Crystal, Space group, Functional, Shear modulus [GPa], Young's modulus [GPa]
Cu8O23Sr16, "P-1, #2", r²SCAN+U, 57, 145